Within HSE06, ordered Rb₀.₇₅Na₀.₂₅I₂ (space group Cm, #8) (remark: doubtful: it includes the strain energy of another functional's geometry) is found to have an energy of formation of -1.12 eV per atom.

Within PET-OMat-S (machine-learned potential), TiV₄W (space group F4̄3m, #216) is found to have a volume of 14.5 Å³ per atom.

BrCl₄I₃N₄ (space group P1̄, #2) was studied in r²SCAN+D3(BJ), where its energy of mixing from NBrCl and NICl in the P-1 structure equals 2.072 meV/atom.

Ag₆AlGa₃Sr₂ (space group P6̄m2, #187) was studied in vdW-DF-cx (remark: doubtful), where its density of states within about 0.4 eV of the Fermi level equals 0.427 states/eV per atom.

Within r2SCAN, La₂Pt (space group I4/mcm, #140) is found to have a resistivity times mean free path, ρλ (along c) of 12.11 10⁻¹⁶ Ω m².

Within PBEsol, PtB (space group P63/mmc) is found to have a density of states within about 0.2 eV of the Fermi level of 0.502 states/eV per atom and a mean Fermi velocity of 5.310 10⁵ m/s.

CdCl₆RhTl (space group P312, #149) (-1% biaxial strain in the (10-10) plane) was studied in r2SCAN, where its volume equals 28.2 Å³ per atom.

Sr2ZnCd3Pb2Si2 (space group C2) was studied in PET-OMat-S (machine-learned potential) (remark: without LO-TO splitting), where its top optical phonon equals 239 cm⁻¹.

F₆HfHg (space group R3̄, #148) was studied in r2SCAN (remark: doubtful: it relaxed to a cell whose proportions differ from the given one's by over 8%), where its hole mass (harmonic mean over directions) equals 1.816 m_e, its shear modulus (Hill average) equals 10.08 GPa, its Young's modulus (Hill average) equals 24.82 GPa, its elastic constant C11 equals 24.71 GPa and its elastic constant C12 equals 2.11 GPa.

Within PBEsol, CSc₃ (space group P6₃/mcm, #193) is found to have an elastic constant C33 of 165.2 GPa, an elastic constant C44 of 21.79 GPa, a Poisson's ratio (Hill average) of 0.259, a longitudinal speed of sound in a polycrystal of 5.713 km/s, a transverse speed of sound in a polycrystal of 3.257 km/s and an elastic Debye temperature of 397.8 K.

La2AgIn3 (space group P3m1) (at 1.5 GPa) was studied in r2SCAN (remark: without LO-TO splitting), where its top optical phonon equals 159 cm⁻¹.

YZn5 (space group P6/mmm) was studied in r2SCAN, where its resistivity times mean free path, ρλ (along c) equals 12.76 10⁻¹⁶ Ω m².

Within HSE06, SrCu2S2 (space group I4/mmm) is found to have an energy of formation of -1.06 eV per atom.

Within PET-MAD-S 1.6 (machine-learned potential), Ca4AsTe2Cl (space group I4/mmm) is found to have a lowest optical phonon at the zone centre (negative if imaginary) of 23.89 cm⁻¹.

Within r2SCAN, L21 AlFe₂Ta is found to have a lowest optical phonon at the zone centre (negative if imaginary) of 222.8 cm⁻¹, a mean lattice thermal conductivity at 300 K of 34.75 W/(m K) and a mean lattice thermal conductivity at 300 K with a single isotope of each element of 35.28 W/(m K).

Within r2SCAN, AsCoLa (space group I4₁md, #109) (on the lattice of LaRhAs) is found to have a mean distance to the nearest neighbour of 2.682 Å and a mean distance from the Co site to its 3 nearest neighbours of 2.461 Å.